DFT results

crystal  symmetry  theory  total (electronic + ionic) dielectric constant  measured
thallium indium sulfide  R-3m  DFT (r2SCAN)  40.3  TlInS2 (C2/c): static permittivity 16 (single crystal, along c, approximate, weakly dependent on temperature and frequency)
calcium lanthanum gallium sulfide CaLaGa$_3$S$_7$  P2$_1$  DFT (r2SCAN)  12.4  -
columbite cobalt(II) niobate  -  r²SCAN+U and HSE06  23.9  static permittivity 33 (298 K, component 33, at 5-500 kHz)
barium molybdenum oxide Ba$_2$MoO$_5$  Pna2$_1$  DFT (r2SCAN)  21.8  -
Sc2WO6  P42/mnm  DFT (r2SCAN)  34.2  -
zinc indium oxide Zn$_4$In$_2$O$_7$  P6$_3$/mmc  DFT (r2SCAN)  13.3  -
barium strontium germanide BaSr$_3$Ge$_2$  Pmc2$_1$  DFT (r2SCAN)  29.0  -
trisilver arsenate  R3c  DFT (r2SCAN)  16.8  -
Bi2Ge2O7  C2/m  DFT (r2SCAN)  20.3  -
As$_3$ClO$_{12}$Sr$_5$  P6$_3$/m  DFT (r2SCAN)  10.1  -
B$_4$O$_{12}$Sc$_3$Y  R32  DFT (r2SCAN)  12.4  -
Ag$_2$BaSeSiTe$_3$  Cm  r²SCAN and r²SCAN+rVV10  12.2  -
NdBO3  Pnma  DFT (r2SCAN)  13.5  static permittivity 11 (ceramic, at microwave frequency)
silver(I) sulfite  P2$_1$/c  DFT (r2SCAN)  9.5  -
GdPtSb  F-43m  r²SCAN and HSE06  17.4  -
CaCrO$_7$P$_2$  P-1  r²SCAN+U and HSE06  7.3  -
NaCaBe2(BO3)2F  Cc  DFT (r2SCAN)  7.6  -
Ca6MoO8  I4/mmm  r²SCAN+U and HSE06  11.8  -
Na(H3PO4)(HSO4)  P21  r²SCAN and r²SCAN+rVV10  5.0  -
cesium tetrabromothallate  P2$_1$2$_1$2$_1$  r²SCAN and r²SCAN+rVV10  7.0  -
anatase hafnium(IV) oxide  -  DFT (r2SCAN)  12.7  HfO2 (phase not stated): static permittivity 25 (gate dielectric)
silver gallium aluminum selenide Ag$_3$Ga$_2$AlSe$_6$  I-4  DFT (r2SCAN)  9.8  -
silver gold fluoride AgAuF$_6$  P312  DFT (r2SCAN)  13.4  -
TlBS2  R-3m  DFT (r2SCAN)  18.5  -
MgHg3Te4  P-43m  r²SCAN and r²SCAN+rVV10  18.0  -
lead nickel fluoride PbNiF$_6$  R-3  r²SCAN+U and HSE06  5.9  -
BaN$_8$OSi$_6$  Imm2  DFT (r2SCAN)  11.7  -
As$_6$Ba$_2$O$_{11}$  P1  DFT (r2SCAN)  11.9  -
LuOI  P4/nmm  r²SCAN and r²SCAN+rVV10  13.2  -
ZnIn2Se3S  P1  r²SCAN and r²SCAN+rVV10  9.9  -
Ca2CuNSe  P4/mmm  DFT (r2SCAN)  18.3  -
AsMnO$_8$Y$_2$  I-4m2  r²SCAN+U and HSE06  10.8  -